With transition-state theory on r²SCAN+rVV10, we obtain for the reaction WF6 → WF5* + F* at a full inhibitor layer of bis(dimethylamino)dimethylsilane (bound by SiMe2(NMe2)2 + H* → SiC4H12N* + C2H7N; 2.1 per nm²) on amorphous SiO2 with 4.1 OH per 100 Å² of surface (10 Pa gas pressure, 1.45 nm² cell) (remark: not checked against measurements; a product has no bond to the surface, and might desorb; a surface atom is drawn up, over an unknown barrier; an unconfirmed saddle; one patch of a glass that a learned potential made; the product can fall back, so it assumes a further step that takes 1 s; the slab has a lower form; with estimated vibrations) a log10 of the net rate per site in s⁻¹, ignoring competing reactions (250 °C) of -11.3, a log10 of the net rate per site in s⁻¹, ignoring competing reactions (400 °C) of -9.2 and a log10 of the net rate per site in s⁻¹, ignoring competing reactions (550 °C) of -9.8.

Calculations on the reaction Hf(NMe2)4 → C8H23HfN4* + H* (by C-H scission; Hf(NMe2)4 = tetrakis(dimethylamido)hafnium) at a full inhibitor layer of butylamine (bound by BuNH2 → C4H10N* + ½ H2; 6.1 per nm²) on bare tungsten(110) (10 Pa gas pressure, 1.48 nm² cell) with transition-state theory on rev-vdW-DF2//r²SCAN+rVV10 (remark: not checked against measurements; from a constrained structure, not a true saddle; the final products' energy is unknown; the inhibitors move aside, over an unknown barrier; with estimated vibrations) yield a log10 of the net rate per site in s⁻¹, ignoring competing reactions (150 °C) of -86.0, a log10 of the net rate per site in s⁻¹, ignoring competing reactions (250 °C) of -70.8 and a log10 of the net rate per site in s⁻¹, ignoring competing reactions (350 °C) of -60.5.

With transition-state theory on r²SCAN+rVV10, we obtain for the reaction HfCpCl3 → C5H4Cl3Hf* + H* (by C-H scission; HfCpCl3 = trichloro(cyclopentadienyl)hafnium) at a full inhibitor layer of acetic acid (bound by AcOH → C2H3O2* + ½ H2; 7.6 per nm²) on bare Ru(0001) (1.57 nm² cell, gas at 10 Pa) (remark: not checked against measurements; a surface atom is drawn up, over an unknown barrier; from a constrained structure, not a true saddle; the final products' energy is unknown; the inhibitors move aside, over an unknown barrier; with estimated vibrations) a log10 of the net rate per site in s⁻¹, ignoring competing reactions (150 °C) of -73.2, a log10 of the net rate per site in s⁻¹, ignoring competing reactions (250 °C) of -59.6 and a log10 of the net rate per site in s⁻¹, ignoring competing reactions (350 °C) of -50.3.

Calculations on the reaction N-H* + MoO2(acac)2 → N-MoO2(acac)* + Hacac (MoO2(acac)2 = bis(acetylacetonato)dioxomolybdenum) at a full inhibitor layer of acetic acid (bound by AcOH + NH2* → C2H3O2* + NH3; 4.3 per nm²) on non-crystalline Si3N4 with 4.3 surface NH2 and 4.3 surface NH per square nanometer (10 Pa gas pressure, 1.16 nm² cell) with transition-state theory on ωB97M-V//r²SCAN+rVV10 (remark: not checked against measurements; an unconfirmed saddle; its edge-sharing tetrahedra may be unusually reactive; one patch of a glass that a learned potential made; the slab has a lower form; with estimated vibrations) yield a log10 of the net rate per site in s⁻¹, ignoring competing reactions (150 °C) of -15.0, a log10 of the net rate per site in s⁻¹, ignoring competing reactions (250 °C) of -13.0 and a log10 of the net rate per site in s⁻¹, ignoring competing reactions (350 °C) of -11.6.

Calculations on the reaction O-H* + Hf(NMe2)4 → O-Hf(NMe2)3* + HNMe2 (Hf(NMe2)4 = tetrakis(dimethylamido)hafnium) at a full inhibitor layer of methoxytrimethylsilane (bound by SiMe3(OMe) + H* → SiC3H9* + CH4O; 2.5 per nm²) on amorphous HfO2 with 6.7 OH per 100 Å² of surface (10 Pa gas pressure, 1.19 nm² cell) with transition-state theory on optB88-vdW//r²SCAN+rVV10 (remark: not checked against measurements; a surface atom is drawn up, over an unknown barrier; one patch of a glass that a learned potential made; the top may be a constrained point on the way into the layer; with estimated vibrations) yield a log10 of the net rate per site in s⁻¹, ignoring competing reactions (150 °C) of -10.2, a log10 of the net rate per site in s⁻¹, ignoring competing reactions (250 °C) of -9.3 and a log10 of the net rate per site in s⁻¹, ignoring competing reactions (350 °C) of -8.7.

With transition-state theory on HSE06-D3(BJ)//r²SCAN+rVV10, we obtain for the reaction O-[C4H12NSi]* + MoO2Br2 → O-MoOBr2(O[C4H12NSi])* at a full inhibitor layer of bis(dimethylamino)dimethylsilane (bound by SiMe2(NMe2)2 + H* → SiC4H12N* + C2H7N; 1.8 per nm²), less one molecule per cell, on amorphous Al2O3 with 7.2 OH per 100 Å² of surface (10 Pa gas pressure, 1.11 nm² cell) (remark: not checked against measurements; an unconfirmed saddle; one patch of a glass that a learned potential made; other bonds change too; the product can fall back, so it assumes a further step that takes 1 s; the slab has a lower form; with estimated vibrations) a log10 of the net rate per site in s⁻¹, ignoring competing reactions (250 °C) of -5.0, a log10 of the net rate per site in s⁻¹, ignoring competing reactions (400 °C) of -5.4 and a log10 of the net rate per site in s⁻¹, ignoring competing reactions (550 °C) of -7.0.

With transition-state theory on r²SCAN+rVV10, we obtain for the reaction APTES → C9H22NO3Si* + H* (by C-H scission, with the H going to the surface's N; APTES = (3-aminopropyl)triethoxysilane) on bare TiN(100) (1.16 nm² cell, gas at 10 Pa) (remark: this method missed its lab check on sticking probabilities; crowded by its periodic images; the product can fall back, so it assumes a further step that takes 1 s; with estimated vibrations) a log10 of the net rate per site in s⁻¹, ignoring competing reactions (150 °C) of -8.5, a log10 of the net rate per site in s⁻¹, ignoring competing reactions (250 °C) of -6.4, a log10 of the net rate per site in s⁻¹, ignoring competing reactions (350 °C) of -5.0 and a log10 of the net rate per site in s⁻¹, ignoring competing reactions (450 °C) of -3.9.